First-principles data

At the rev-vdW-DF2 level, freestanding monolayer 2H-WS₂ under 4% biaxial tension with one S vacancy shows a preferred charge state when the Fermi level lies at the middle of the band gap of 0.00 e.

According to r2SCAN+rVV10, HfI₄ adsorbed on the bare (111) facet of Cu (1.14 intact molecules per nm²) has a surface preparation energy (distortion to the adsorption geometry) of 0.26 eV, an E(adsorbate in adsorbed geometry) − E(relaxed free adsorbate) of 2.65 eV, an adsorbate-surface interaction energy E_int at the adsorbed geometry of -5.67 eV, a change in nonlocal dispersion energy on adsorption of -1.09 eV, a ΔZPE_ads of 0.00 eV and a largest harmonic wavenumber of the adsorbed species of 159 1/cm.

According to PBEsol ΔSCF on HSE06 geometries, an N atom (bonded to 1 H at 1.02 Å and 3 Si at 1.79 to 1.88 Å; bonded to the added H; 2.0 Å into the amorphous Si3N4 from the interface) at interstitial H (charge +1; 1.5 Å into the amorphous Si3N4 from the interface) in a stack of Si3N4 on Si(001) (remark: atoms' shifts narrowly missed their lab check; one small model of the interface) has a N 1s chemical shift from the average binding energy in the bulk-like region of the amorphous Si₃N₄ in the absence of the defect of 2.11 eV, a N 1s core-level shift in the initial-state approximation, relative to the average for atoms inside the amorphous Si₃N₄ in the absence of the defect of 1.90 eV and a N 1s final-state shift, referenced to the mean peak position in the interior of the pristine amorphous Si₃N₄ of 0.21 eV.

According to DFT-r2SCAN, an O atom (neighbours Ga at 1.89 Å (which has 3 O), Zn at 2.04 Å (4 O), In at 2.13 Å (4 O), In at 2.46 Å (6 O); 2.41 Å from the defect) at an O vacancy (charge +1; the missing O was bonded to 1 In, 1 Ga and 1 Zn; nearest metals Ga at 1.8 Å, Zn at 1.9 Å, In at 2.4 Å, Zn at 3.3 Å and Zn at 3.4 Å) in a-InGaZnO (In:Ga:Zn = 2:1:2) (remark: a learned potential made the glass; this form is never the stable one in HSE06) has a local s spin magnetization inside the PAW sphere of 0.004 electrons and an α minus β p-electron population in the atom's PAW sphere of 0.059 electrons.

According to PBEsol on rescaled r2SCAN geometries, an Oᵢ center in titanium nitride [Fm-3m, no. 225] (H₂O and H₂ partial pressures of 1 bar each, compound formation neglected) (remark: not checked against measurements) has a log10 of the equilibrium concentration of dissolved O in atoms per host atom at 100 °C of -66.1, a log10 of the equilibrium concentration of dissolved O in atoms per host atom at 400 °C of -37.8 and a log10 of the equilibrium concentration of dissolved O in atoms per host atom at 800 °C of -24.5.

At the transition-state theory on r2SCAN+rVV10 level, the reaction Hf(NMe2)4 → HfC8H24N4(H)* (in which the surface's O-H bond parts, with what it took from the surface in brackets; Hf(NMe2)4 = tetrakis(dimethylamido)hafnium) at a full inhibitor layer of (diethylamino)trimethylsilane (bound by SiMe3(NEt2) + H* → SiC3H9* + C4H11N; 2.5 per nm²), less one molecule per cell, on amorphous HfO2 with 6.7 OH per nm² (1.19 nm² cell, gas at 10 Pa) (remark: not checked against measurements; one patch of a glass that a learned potential made; with estimated vibrations) shows a log10 of the forward prefactor in s⁻¹ at 250 °C, with the adsorbed state as the initial state of 9.9 and a log10 of the rate constant from the adsorbed state in s⁻¹ at 250 °C of 7.0.

According to transition-state theory on optB88-vdW//r2SCAN+rVV10, AsH3 adsorbed on bare Ge(100), with buckled dimers (p(2×2)) (1.28 nm² cell) (remark: not checked against measurements) has an Arrhenius E_a for molecular desorption at 250 °C of 0.53 eV, a 150 °C rate constant for desorption as the intact molecule, as log10(k/s⁻¹) of 8.8, a 250 °C rate constant for desorption as the intact molecule, as log10(k/s⁻¹) of 10.1, a 350 °C rate constant for desorption as the intact molecule, as log10(k/s⁻¹) of 10.9 and a 450 °C rate constant for desorption as the intact molecule, as log10(k/s⁻¹) of 11.5.

According to HSE06 ΔSCF on r2SCAN geometries, the Zn_Ga–Vac_O complex in IGZO [P2/m, no. 10] (Ga and Zn ordered in rows, charge +1, on the O site with 2 Ga at 1.88 to 2.15 Å and 2 Zn at 1.97 Å, atom: Zn with 4 O at 1.94 to 2.08 Å, part of the defect) (remark: such values missed their lab check, which had only other elements) has a Zn 2p core-level shift relative to the perfect crystal of 0.83 eV.